Simulation summary

Within vdW-DF2, Bi₂LaAlO₆ [P4/mmm] (remark: doubtful: it includes the strain energy of another functional's geometry) is found to have a ΔH_f of -1.88 eV/atom.

Within PBEsol+D3(BJ), Cd₂GeSe₄ [I4̄2m] (remark: doubtful: it includes the strain energy of another functional's geometry) is found to have a ΔE relative to Aem2 of -25.71 meV/atom.

Within PBEsol+DMFT, TiNiAl₃ [P3m1] is found to have a maximum long-time d-shell magnetic moment in the paramagnetic phase of 0.303 Bohr magnetons, a max. instantaneous d moment of 1.698 Bohr magnetons and a quasi-particle mass in units of the bare band mass of 1.219.

Ba2ZnWO6 [Fm-3m] was studied in WC, where its calculated electronic band gap equals 2.94 eV.

Hf₃VO₈ [Pm] was studied in MS1, where its net magnetic moment μ equals 0.08 μB/atom.

Within rev-vdW-DF2, VSnSe₃Te [C2/m] (on the lattice of VPtSe3Te) is found to have a mean nearest-neighbour distance of 2.533 Å and a mean bond length between the Sn site and its 6 nearest neighbours of 2.731 Å.

MnFeCo₃Ni₃ [P4mm] was studied in WC (remark: doubtful: it includes the strain energy of another functional's geometry), where its ΔH_f equals -0.01 eV/atom.

CaSnC₂O₆ [R3̄] was studied in PBEsol (remark: without LO-TO splitting), where its highest optical phonon frequency at Γ equals 1410 1/cm.

Within HSE06, LaYFe2CSi2 [Cm] is found to have a ΔH_f of -0.28 eV/atom.

Ag₄CuAl₃ [P2/m] was studied in HSE06, where its lowest q = 0 optical phonon frequency ν_opt (minus sign if imaginary) equals 55.87 1/cm.

Within HSE06, CaCoNiPb2 [P42/mmc] is found to have a net magnetic moment μ of 0.36 μB/atom.

IrCo2PtAl4 [R-3m] was studied in MACE-MPA-0 (machine-learned potential), where its Hill shear modulus equals 69.03 GPa, its E_Hill equals 185.2 GPa, its elastic modulus C11 equals 315.3 GPa, its elastic modulus C12 equals 146.1 GPa, its elastic modulus C13 equals 121.1 GPa and its elastic modulus C33 equals 340.7 GPa.